{"compound": "B12La (001)", "space_group": "Fm-3m", "system": "t_film = 3.8 Å", "method": "DFT-PBE", "density of states within about 0.2 eV of the Fermi level [states/eV per atom]": 0.199}